{"compound": "hydroxylated rutile SnO2(110), with 4.7 terminal OH and 4.7 bridging OH per nm²", "system": "reaction O-H* + InCp → O-In* + CpH (first ligand exchange), 1.29 nm² cell", "method": "RPBE//r²SCAN+rVV10", "remark": "not checked against measurements; a bond of the adsorbed molecule has already changed; sensitive to the slab's thickness", "adsorption energy prior to reaction, negative for binding [eV]": -0.56}